Simulation summary

compound  symmetry  system  method  remark  result
ordered Hf0.5Zr0.5O2  Pc  substitutional S impurity at the O site, 2Hf+1Zr-coordinated O site (mean 2.11 Å), net spin polarization 1 μB in the +1 charge state and 0 μB in the 0 charge state  r2SCAN + one-dimensional multiphonon theory with HSE06 coupling  one charge is never the lowest (negative U); the host also self-traps holes; from an extrapolated curve; such values missed their lab check badly, and real capture can be far faster  direct non-radiative multiphonon capture cross-section for holes at 300 K, defect initially in charge state 0 4.1e-15 cm²
amorphous Ga-Zn oxide (Ga:Zn = 1:1)  -  Zn atom (bonded to 4 O; 3.32 Å from the defect) at interstitial H (charge -1; as H on metal; nearest metals Zn at 1.6 Å, Zn at 1.8 Å, Ga at 3.1 Å, Ga at 3.1 Å and Zn at 3.3 Å)  HSE06 on r2SCAN geometries  such values missed their lab check; a learned potential made the glass; usually not the lowest form at this charge  ⁶⁷Zn C_Q -22.3 MHz